Simulation summary

Sr2AlNbO6 (Fm-3m) by r2SCAN with independent particles and HSE06's gap, where absorption reaches 1 per μm => photon energy at which the absorption coefficient reaches 1 μm⁻¹ 4.75 eV
KSn2Br5 (I4/mcm) by r2SCAN+rVV10 with independent particles and HSE06's gap, where absorption reaches 1 per μm (remark: by direct transitions alone, 0.27 eV above the indirect gap) => photon energy at which the absorption coefficient reaches 1 μm⁻¹ 3.24 eV